First-principles data

When the reaction H2* → 2 H* on Ru(0001) precovered with 0.6 cymene per nm² (1.59 nm² cell, cymene: p-cymene) is calculated with optB88-vdW//rev-vdW-DF2 (remark: the same calculation in rev-vdW-DF2 missed its lab check on clean surfaces' barriers; any barrier to entering the layer is left out), the saddle-point energy with respect to the gaseous reactant is -0.38 eV. When the elementary step HCHO* → CH2* + O* on F-covered Mo(110) with 10.7 preadsorbed F atoms per nm² (1.12 nm² cell) is calculated with rev-vdW-DF2 (remark: this method missed its lab check on clean surfaces' barriers; the layer has a lower arrangement that the search missed; the layer rearranges into a higher form than its reference, and a lower one may exist; any barrier to entering the layer is left out), the saddle-point energy with respect to the gaseous reactant is -1.60 eV. We ran optB88-vdW//rev-vdW-DF2 on the dissociation of adsorbed IrCl(CO)3 to adsorbed IrCl(CO)2 and CO on the Ir(111) surface with NH preadsorbed at a coverage of 5.8 nm⁻² (1.03 nm² cell) (remark: the same calculation in rev-vdW-DF2 missed its lab check on clean surfaces' barriers; the layer rearranges into a higher form than its reference, and a lower one may exist) and found that its saddle-point energy with respect to the gaseous reactant is -2.42 eV and its ETS(covered) − ETS(clean), both relative to the gas phase is 0.79 eV. When the reaction Rh(CH2CHCHCH2)(Cp)* → Rh(CH2CHCHCH)(Cp)* + H* on Rh(111) precovered with 7.6 CO per nm² (1.57 nm² cell) is calculated with RPBE//rev-vdW-DF2 (remark: only an estimate, as no saddle converged), the saddle-point energy with respect to the gaseous reactant is 2.16 eV.